Computed values

Q: What does r2SCAN give for SrCaCu2Si2 in P-3m1 (remark: metallic, and in good metals electrons carry most of the heat)?
A: The bulk over shear modulus is 2.09, the longitudinal sound speed is 5.19 km/s, the transverse sound speed is 2.81 km/s, the mean sound speed is 3.13 km/s, the Debye temperature is 336 K and the minimum lattice thermal conductivity is 0.78 W/(m K).

Q: What does r2SCAN give for Ag2YSbSe4 in P2/m?
A: The elastic constant (C44) is 28.8 GPa, the elastic constant (C55) is 17.8 GPa, the elastic constant (C66) is 14.4 GPa, the elastic constant (C15) is -0.1 GPa, the elastic constant (C25) is 2.0 GPa and the elastic constant (C35) is -9.4 GPa.

Task: estimate the r2SCAN result for RhRuTaSc in F-43m.
Answer: wavelength (dip in reflectance) 480 nm and reflectance (dip in reflectance) 43 %

Q: What does r2SCAN give for PdNi8Mo2 in C2/m?
A: The mean Bader basin volume (Mo) is 13.2 Å³, the mean Bader basin volume (Ni) is 11.1 Å³ and the mean Bader basin volume (Pd) is 14.9 Å³.